Computed values

r2SCAN meta-GGA run on ScCu₂O₄ (C2/c, monoclinic) finished: unit-cell parameter b = 9.354 Å
r2SCAN meta-GGA run on RuCo5Ni (R3m), (11-20) surface, 3.8 Å film finished: magnetization M = 1.70 μ_B/atom
PET-OMat-S (machine-learned potential) run on černýite (Cu₂CdSnS₄), Pt at the Sn position, 1/5 substitution finished: ΔE_sub = 1.77 eV
r²SCAN+rVV10 run on K4NaAt5 (R-3m), (11-20) surface, 5.0 Å film finished: CBM depth below vacuum = 1.90 eV
DFT-LDA run on TiMoAlN (P3̄m1, trigonal) finished: average DOS within approximately ±0.4 eV of the Fermi level = 0.615 states/eV per atom
HSE06 hybrid DFT run on YIr4Ga6 (I-42m), (001) surface, 9.2 Å film finished: average DOS within approximately ±0.2 eV of the Fermi level = 0.411 states/eV per atom
HSE06 hybrid DFT run on BaCaNi₄Ge₂(112̄0) slab (P6̄m2, hexagonal), 10.2 Å thick (remark: doubtful) finished: average DOS within approximately ±0.2 eV of the Fermi level = 0.472 states/eV per atom
MS-B86bl run on Pd₃Au (I4/mmm, tetragonal), neutral Au antisite on the Pd site (site 2 of 2), 32-atom supercell finished: average DOS within approximately ±0.4 eV of the Fermi level = 1.386 states/eV per atom
PET-OMat-S (machine-learned potential) run on Ir4Cu3Pd (C222) finished: enthalpy of formation = 0.13 eV atom⁻¹
WC run on Rb2KVOF5 (I4mm), Ba substituting for Rb, 1 in 6 finished: total spin moment per cell = 4 Bohr magnetons, largest single-site spin moment (m_max) = 0.977 Bohr magnetons
WC run on MgNi₂Pd₂Ag₄ (Immm, orthorhombic) (remark: doubtful: it includes the strain energy of another functional's geometry) finished: alloy formation enthalpy from the I4/mmm parent compounds MgPd₄Ag₄ and MgNi₄Ag₄ = 16.53 meV/atom
r2SCAN meta-GGA run on Mg₅Pd₄Ni (P4/mmm, tetragonal) (remark: doubtful) finished: average DOS within approximately ±0.2 eV of the Fermi level = 0.312 states/eV per atom
HSE06 hybrid DFT run on Ir₄Ni(100) slab (I4/m, tetragonal), 11.9 Å thick finished: work function = 5.02 eV
PET-MAD-S 1.6 (machine-learned potential) run on La₃Au₂Si₄ (C2/m, monoclinic) finished: K0 = 78 GPa
HSE06 hybrid DFT run on NaCuF3 (Pnma), (001) surface, 5.4 Å film finished: computed band-gap energy = 4.24 eV
DFT-LDA run on Ta₂NbO₆ (P4₂/mnm, tetragonal) finished: average DOS within approximately ±0.4 eV of the Fermi level = 0.305 states/eV per atom
rev-vdW-DF2 run on ScAg8Zn2, (110) film, about 8 Å thick (on the ordered crystal's own axes), with Cd for the outermost Ag finished: computed band-gap energy = 0.00 eV
r2SCAN meta-GGA run on MgTaPd6 (P4/mmm), Cu substituting for Mg, 1 in 4 finished: average DOS within approximately ±0.4 eV of the Fermi level = 0.527 states/eV per atom
rVV10 run on Nb₂W₂S₅Te₃ (P3m1, trigonal), vanadium at the Nb position (site 2 of 2), 1/6 substitution finished: average DOS within approximately ±0.4 eV of the Fermi level = 0.424 states/eV per atom, largest single-site spin moment (m_max) = 1.030 Bohr magnetons
r2SCAN meta-GGA run on IrCo₂Pt(112̄0) slab (R3̄m, rhombohedral), 7.9 Å thick finished: average DOS within approximately ±0.2 eV of the Fermi level = 0.763 states/eV per atom, spin polarization ratio near the Fermi energy = -52.96 %, largest single-site spin moment (m_max) = 2.216 Bohr magnetons
MS1 run on MgMnCr₄Se₈ (F4̄3m, cubic) finished: largest single-site spin moment (m_max) = 4.371 Bohr magnetons
rVV10 run on ScBr₂I (C2/m, monoclinic) finished: computed smallest valence-to-conduction band gap at the same k-point = 2.432 eV
r2SCAN meta-GGA run on MgCu6O8 (Fm-3m) finished: average DOS within approximately ±0.4 eV of the Fermi level = 0.438 states/eV per atom
r²SCAN+SOC run on NbPd₁₄Au (P4/mmm, tetragonal), neutral Pd vacancy (site 2 of 5), 32-atom supercell, elemental reference states finished: formation enthalpy = 1.19 eV